Simulation summary

m-zirconium oxide, complex formed by calcium at the zirconium position and interstitial hydrogen, charge 0, spin 1/2, about C1 symmetry, nucleus: Zr with 7 O at 2.07 to 2.23 Å, 3.56 Å from the atom with the most spin, mean of 2 alike | r2SCAN on HSE06 geometries (remark: this charge is never the stable one) | ⁹¹Zr quadrupole coupling constant CQ: -21.5 MHz | Voronoi spin population of the atom: -0.004 electrons
zircon-type ZrSiO4, complex formed by fluorine at the oxygen position and an oxygen vacancy, charge 0, spin 1/2, about Cs symmetry, nucleus: Zr with 7 O at 2.08 to 2.29 Å and 1 F at 2.09 Å, 4.37 Å from the atom with the most spin | PBEsol on HSE06 geometries (remark: not checked against measurements; this charge is never the stable one) | ⁹¹Zr quadrupole coupling constant CQ: -20.6 MHz
HZO (Pc), complex formed by lanthanum at the hafnium position and an oxygen vacancy, polar orthorhombic phase, Hf and Zr in alternate (001) planes, charge +2, spin 1/2, on the O site with 2 Hf and 1 Zr at a mean 2.11 Å, about C1 symmetry, nucleus: Zr with 7 O at 2.03 to 2.28 Å, 2.28 Å from the atom with the most spin | r2SCAN on HSE06 geometries (remark: the defect's images may have set the spin's place) | ⁹¹Zr quadrupole coupling constant CQ: -33.1 MHz | Voronoi spin population of the atom: -0.006 electrons
w-aluminum nitride, complex formed by beryllium at the aluminum position and zirconium at the aluminum position, charge +1, spin 1/2, about C1 symmetry, nucleus: Zr with 5 N at 2.02 to 2.90 Å, part of the defect, 3.79 Å from the atom with the most spin | HSE06 (remark: the sign means little, as η is near 1) | ⁹¹Zr quadrupole coupling constant CQ: 17.0 MHz | asymmetry of the EFG tensor: 0.96